Simulation summary

HSE06 with spin-orbit coupling gives PbAl9P9Te2S36 (P1) a linear coefficient of the conduction edge's spin splitting in HSE06 of 1.41 eV Å, an overall share of the conduction edge's spins on one axis in HSE06 of 63 %, an excess of the least direct gap over the band gap with spin-orbit coupling in HSE06 of 0.23 eV, an overall share of the valence edge's spins on one axis in HSE06 of 99 %, a valley splitting of the valence edge in HSE06 of 0.000 meV and a share of Rashba's pattern in the conduction edge's spins in HSE06 of 1 %.